Calculated properties

Calculations on gaseous SF5Cl⁺ (doublet, cation of: chloropentafluorosulfur) with ωB97X-D3(BJ) yield a smallest sulfur–fluorine internuclear separation (central atom to ligand) of 1.500 angstrom, a longest S(center)–F(ligand) distance of 1.537 angstrom, a S–Cl distance of 2.639 angstrom, a minimum Cl-S-F angle of 81 °, a max. bond angle Cl-S-F of 180 ° and a smallest angle subtended at sulfur by two bonded fluorine atoms of 89 °.